transition-state theory on ωB97M-V//PBE0-D3(BJ) predicts that the gas-phase reaction SiMe(OMe)3 + NH3 → SiMe(NH2)(OMe)2 + MeOH (remark: not checked against measurements; the barrier from the reactants' complex may be much higher) has a log10 of the rate per molecule in s⁻¹ at a co-reactant partial pressure of 100 Pa and 200 °C of -12.4, a log10 of the rate per molecule in s⁻¹ at a co-reactant partial pressure of 100 Pa and 300 °C of -9.8 and a log10 of the rate per molecule in s⁻¹ at a co-reactant partial pressure of 100 Pa and 400 °C of -8.1.
transition-state theory on ωB97M(2)//PBE0-D3(BJ) predicts that the gas-phase reaction Ta(OEt)5 + H2 → TaH(OEt)4 + EtOH (remark: not checked against measurements; the saddle lies below the separated products) has a log10 of the rate per molecule in s⁻¹ at a co-reactant partial pressure of 100 Pa and 200 °C of -9.2, a log10 of the rate per molecule in s⁻¹ at a co-reactant partial pressure of 100 Pa and 300 °C of -7.0 and a log10 of the rate per molecule in s⁻¹ at a co-reactant partial pressure of 100 Pa and 400 °C of -5.4.
transition-state theory on PBE0-D3(BJ) predicts that the gas-phase reaction SiPh(OMe)3 + HF → SiPhF(OMe)2 + MeOH (remark: not checked against measurements; the barrier from the reactants' complex may be much higher) has a log10 of the rate per molecule in s⁻¹ at a co-reactant partial pressure of 100 Pa and 200 °C of -3.8, a log10 of the rate per molecule in s⁻¹ at a co-reactant partial pressure of 100 Pa and 300 °C of -2.8 and a log10 of the rate per molecule in s⁻¹ at a co-reactant partial pressure of 100 Pa and 400 °C of -2.1.
transition-state theory on r2SCAN-D4//PBE0-D3(BJ) predicts that the gas-phase reaction W(OtBu)6 + NH3 → W(NH2)(OtBu)5 + tBuOH (remark: not checked against measurements; the barrier from the reactants' complex may be much higher) has a log10 of the rate per molecule in s⁻¹ at a co-reactant partial pressure of 100 Pa and 200 °C of -19.8, a log10 of the rate per molecule in s⁻¹ at a co-reactant partial pressure of 100 Pa and 300 °C of -16.2 and a log10 of the rate per molecule in s⁻¹ at a co-reactant partial pressure of 100 Pa and 400 °C of -13.6.
transition-state theory on ωB97M-V//PBE0-D3(BJ) predicts that the gas-phase reaction Ga(OMe)3 + H2O → Ga(OH)(OMe)2 + MeOH (remark: not checked against measurements; the saddle lies below the separated products; the reactants first form a complex; the barrier from the reactants' complex may be much higher) has a log10 of the rate per molecule in s⁻¹ at a co-reactant partial pressure of 100 Pa and 200 °C of 6.0, a log10 of the rate per molecule in s⁻¹ at a co-reactant partial pressure of 100 Pa and 300 °C of 5.3 and a log10 of the rate per molecule in s⁻¹ at a co-reactant partial pressure of 100 Pa and 400 °C of 4.9.
transition-state theory on ωB97M-V//PBE0-D3(BJ) gives the gas-phase reaction AlMe2(OiPr) + NH3 → AlMe2(NH2) + iPrOH (remark: not checked against measurements; the saddle lies below the separated products; the reactants first form a complex; the barrier from the reactants' complex may be much higher) a log10 of the rate per molecule in s⁻¹ at a co-reactant partial pressure of 100 Pa and 200 °C of 3.1, a log10 of the rate per molecule in s⁻¹ at a co-reactant partial pressure of 100 Pa and 300 °C of 3.8 and a log10 of the rate per molecule in s⁻¹ at a co-reactant partial pressure of 100 Pa and 400 °C of 3.6.
transition-state theory on ωB97M(2)//PBE0-D3(BJ) gives the gas-phase reaction Al(NEtMe)3 + H2O → Al(NEtMe)2(OH) + HNEtMe (remark: not checked against measurements; the reactants first form a complex; the barrier from the reactants' complex may be much higher) a log10 of the rate per molecule in s⁻¹ at a co-reactant partial pressure of 100 Pa and 200 °C of 6.7, a log10 of the rate per molecule in s⁻¹ at a co-reactant partial pressure of 100 Pa and 300 °C of 5.8 and a log10 of the rate per molecule in s⁻¹ at a co-reactant partial pressure of 100 Pa and 400 °C of 5.2.
transition-state theory on ωB97M(2)//PBE0-D3(BJ) predicts that the gas-phase reaction Sn(iPr)(NMe2)3 + NH3 → Sn(iPr)(NH2)(NMe2)2 + HNMe2 (remark: not checked against measurements; the barrier from the reactants' complex may be much higher) has a log10 of the rate per molecule in s⁻¹ at a co-reactant partial pressure of 100 Pa and 200 °C of -3.8, a log10 of the rate per molecule in s⁻¹ at a co-reactant partial pressure of 100 Pa and 300 °C of -2.7 and a log10 of the rate per molecule in s⁻¹ at a co-reactant partial pressure of 100 Pa and 400 °C of -1.9.